With DFT-r2SCAN, we obtain for Ta2SrFr2O7 in I4/mmm, #139 a V_zz at the Fr nucleus of 26.1 ×10²¹ V/m², an asymmetry parameter η of the Fr EFG tensor of 0.00, a V_zz at the Sr nucleus of 0.27 ×10²¹ V/m², an asymmetry parameter η of the Sr EFG tensor of 0.00, a magnitude of e²qQ/h at the Sr site of 2.01 MHz and a highest ν_NQR(Sr) of 0.334 MHz.
Calculations on Ga10Sr3GeO20 in C2/m, #12 with DFT-r2SCAN yield a V_zz at the Ge nucleus of -5.00 ×10²¹ V/m², an asymmetry parameter η of the Ge EFG tensor of 0.03, a magnitude of e²qQ/h at the Ge site of 23.7 MHz and a highest ν_NQR(Ge) of 3.95 MHz.
With DFT-r2SCAN, we obtain for SnRhCa in P4/nmm, #129 a V_zz at the Sn nucleus of -3.58 ×10²¹ V/m² and an asymmetry parameter η of the Sn EFG tensor of 0.00.
With DFT-r2SCAN, we obtain for CuPd4Y5 in P4/mmm, #123 a V_zz at the Cu nucleus of 1.29 ×10²¹ V/m², an asymmetry parameter η of the Cu EFG tensor of 0.00, a magnitude of e²qQ/h at the Cu site of 6.86 MHz and a highest ν_NQR(Cu) of 3.43 MHz.
With DFT-r2SCAN, we obtain for CuInHfSe2S in Cmcm a V_zz at the Se nucleus of 7.15 ×10²¹ V/m², an asymmetry parameter η of the Se EFG tensor of 0.23, a V_zz at the S nucleus of 1.68 ×10²¹ V/m², an asymmetry parameter η of the S EFG tensor of 0.87, a magnitude of e²qQ/h at the S site of 2.82 MHz and a highest ν_NQR(S) of 1.58 MHz.
Calculations on CuBaO2Cl in Cmcm, #63 with DFT-r2SCAN yield a V_zz at the Ba nucleus of -1.89 ×10²¹ V/m², an asymmetry parameter η of the Ba EFG tensor of 0.42, a magnitude of e²qQ/h at the Ba site of 10.8 MHz, a highest ν_NQR(Ba) of 5.56 MHz, a V_zz at the Cu nucleus of -13.0 ×10²¹ V/m² and an asymmetry parameter η of the Cu EFG tensor of 0.13.
With r²SCAN+U, we obtain for NiMn2P3O12 in C2, #5 a V_zz at the Ni nucleus of 3.12 ×10²¹ V/m², an asymmetry parameter η of the Ni EFG tensor of 0.86, a magnitude of e²qQ/h at the Ni site of 12.2 MHz and a highest ν_NQR(Ni) of 6.83 MHz.
Calculations on V2NbAg2S6 in P-1, #2 with DFT-r2SCAN yield a V_zz at the V nucleus of -3.93 ×10²¹ V/m², an asymmetry parameter η of the V EFG tensor of 0.66, a magnitude of e²qQ/h at the V site of 4.94 MHz and a highest ν_NQR(V) of 1.01 MHz.